r2SCAN gives a complex of carbon incorporated on the silicon sublattice and magnesium incorporated on the silicon sublattice in beta-Si₃N₄ (charge-state-specific ground-state geometry) (remark: the supercell may bias an open shell's anisotropy; not checked against measurements) a lowest eigenvalue of the elastic dipole tensor in charge state -1, with the Fermi level at the VBM (positive for lattice expansion) of -0.9 eV, a median eigenvalue of Pij for q = -1 and EF = Ev (positive = lattice expansion) of 2.0 eV and a largest elastic dipole eigenvalue at charge -1, Fermi energy at the valence-band maximum (positive if the lattice expands) of 21.4 eV. r2SCAN predicts that Si on Ge's site next to a vacancy of O in rutile GeO2 (P42/mnm) (in its lowest form at each charge) (remark: not checked against measurements) has a lowest eigenvalue of the elastic dipole tensor in charge state 0 (positive for lattice expansion) of -15.5 eV, a second-largest principal component of the elastic dipole tensor for charge state 0 (positive if the defect expands the lattice) of -1.1 eV and a highest principal component of the elastic dipole tensor, P_max (charge state 0, positive for expansion of the host) of 4.5 eV.